| compound | case | theory | remark | P⊥(mid-film)/P⊥(bulk) [%] |
|---|---|---|---|---|
| ferroelectric Pca2_1 Hf0.5Zr0.5O2(001) film sandwiched between W(110) electrodes under short-circuit conditions | 8 cation monolayers, chemically ordered alloy, epitaxially strained bcc W, ideal abrupt monodomain, nonpolar reference cubic fluorite, Ru substituted for the electrode metal in the plane next to the film at the top interface, P pointing toward the bottom, away from the top interface | r²SCAN+rVV10 | not checked against measurements | 102 |
| (0001)-oriented wurtzite Al0.67Sc0.33N sandwiched between bottom Pt(111) and top Au(111) in short circuit | 8 cation planes thick, ordered alloy with zigzag chains of the rarer cation, fcc Pt and fcc Au strained to fit the film, abrupt single-domain model, polarized away from the top interface | r²SCAN+rVV10 | not checked against measurements | 99 |
| shorted capacitor of wurtzite AlN (0001) on Pt(111) and under Ti-ended TiN(111) | 8 cation planes thick, fcc Pt and rock-salt TiN strained to fit the film, abrupt single-domain model, polarized toward the top interface | r²SCAN+rVV10 | not checked against measurements; an electrode reconstructed | 98 |
| Pt(111)/w-Al0.67Sc0.33N(0001)/Pt(111) capacitor in short circuit | 8 cation planes thick, ordered alloy with zigzag chains of the rarer cation, fcc Pt strained to fit the film, single domain, with 1/3 F added for each outermost cation at its top interface, polarized toward the top interface | r²SCAN+rVV10 | not checked against measurements | 95 |
| ferroelectric Pca2_1 Hf0.5Zr0.5O2(001) film sandwiched between Ti-terminated TiN(111) electrodes under short-circuit conditions | 8 cation planes thick, ordered alloy, rock-salt TiN strained to fit the film, abrupt single-domain model, polarization counted from cubic fluorite, with W in place of all the outermost cations and 1 O added for each outermost cation at its top interface, polarized toward the top interface | r²SCAN+rVV10 | not checked against measurements | 119 |
| FE PbZr0.5Ti0.5O3 (tetragonal, P4mm, (001) orientation) contacted on both sides by TiC(001) electrodes shorted together | 16 cation planes thick, ending in (Zr,Ti)O2 below and PbO above, ordered alloy, rock-salt TiC strained to fit the film, abrupt single-domain model, polarized away from the top interface | r²SCAN+rVV10 | not checked against measurements; the electrode is strained by up to 7.7%; carriers spilled into the film in r2SCAN+rVV10, so barriers and fields reflect a pinned band edge, not the interface | 85 |
| short-circuited MIM structure (insulator: wurtzite ZnO(0001), electrodes: NiAl(110)) | idealized single-domain stack with sharp interfaces, film of 8 cation planes, its in-plane lattice imposed on NiAl (CsCl prototype) | r²SCAN+rVV10 | not checked against measurements; carriers spilled into the film in r2SCAN+rVV10, so barriers and fields reflect a pinned band edge, not the interface | 103 |
| wurtzite Zn0.67Mg0.33O(0001) film sandwiched between C-terminated TiC(111) electrodes under short-circuit conditions | monodomain film with 8 cation planes, chemically ordered with the minority cation in zigzag chains, lattice mismatch taken up by straining the rocksalt TiC | r²SCAN+rVV10 | not checked against measurements; the electrode is strained by up to 6.1%; an electrode reconstructed; an interface reacted | 95 |